CdI2-type CoO2 by r2SCAN+U => net spin moment 0.0 μB/atom
Al1 Cu1 Tm1 [Cmcm, orthorhombic] by DFT-r2SCAN (remark: 4f levels left out) => theoretical Eg 0.0 eV